First-principles data

| formula | space group | case | method | remark | result |
|---|---|---|---|---|---|
| SrPt2Zn3 | C2/m, No. 12 | - | r²SCAN | - | D(E) averaged from about 0.4 eV below to about 0.4 eV above EF 0.341 states/eV per atom; energy relative to the P6/mmm phase 19.76 meV per atom |
| SnZrS3Te | P3m1, No. 156 | - | LAK | doubtful: it includes the strain energy of another functional's geometry | E_f -0.97 eV/atom |
| Au2HgGeS4 | I-42m, No. 121 | - | GGA-PBEsol | without LO-TO splitting | maximum zone-center phonon frequency (no LO-TO splitting) 341 cm⁻¹ |
| CSi7 | P-4m2 | +3% uniaxial strain along [110], other dimensions held | GFN1-xTB (tight binding) | - | E(ε) − E(0) 8.250 meV per atom; uniaxial normal stress (compression negative) 4.648 GPa |